Calculations on Si substituting for Mo at the Σ9 (114)[1-10] symmetric tilt grain boundary in bcc Mo (0 K tensile test normal to the GB at fixed cross section, one Si solute per 0.21 nm² of GB, bicrystal model with 36 sites, 4.5 Å smallest width and 14 Å GB spacing, elongation relative to the clean bicrystal, tension positive) with DFT-PBEsol (remark: not fully relaxed) yield a normal stress (at 12.75% strain) of 15.8 GPa, a normal stress (at 13.5% strain) of 14.5 GPa and a normal stress (at 15% strain) of 17.6 GPa.